First-principles data

Crystal & Space group & System & Functional & Result \\
\hline
PdF2-type cobalt difluoride & - & temperature: 300 & HSE06 & τ$_{4ph}$⁻¹/τ$_{tot}$⁻¹ for heat-carrying phonons at T = 300 K (HSE06, Boltzmann equation) 6.4 %; phonon MFP at 50% of cumulative κ$_{L}$ at 300 K from the HSE06 Boltzmann transport equation 12.5 nm \\
RbCuTeS3 & P213 & - & r2SCAN+rVV10 & magnetic moment 0.0 μB per atom \\
MgNi3Ge2 & P6mm & - & PBEsol & calculated electronic band gap 0.0 eV \\
Cu$_{2}$SbTeSe$_{2}$(101) slab & Imm2 & - & r2SCAN & surface energy 0.1 J/m2 \\